First-principles data

## Tl2PbPuF8 in Pmmm
DFT (r2SCAN) results
distance to the next valence band of its spin: 0.01 eV

## Cs2LiVI6 in C2/m
r²SCAN+U+rVV10 results
distance to the next valence band of its spin: 0.12 eV

## NaFeCr2O8 in C2/m
r²SCAN+U results
distance to the next valence band of its spin: 0.03 eV

## MnP2S6 in C2/c
DFT (r2SCAN) results
distance to the next valence band of its spin: 0.09 eV

## cesium mercury plutonium bromide (CsHg$_2$PuBr$_8$) in No. 2
r²SCAN+rVV10 results
distance to the next valence band of its spin: 0.12 eV
distance to the valence top of the other spin: 1.19 eV

## CuPbTe$_2$O$_7$ in No. 57
DFT (r2SCAN) results
distance to the next valence band of its spin: 0.00 eV

## aluminum ruthenium oxide (AlRuO$_4$) in No. 14
DFT (r2SCAN) results
distance to the next valence band of its spin: 0.00 eV

## manganese hafnium fluoride (Mn$_2$HfF$_8$) in No. 12
r²SCAN+U results
distance to the next valence band of its spin: 0.14 eV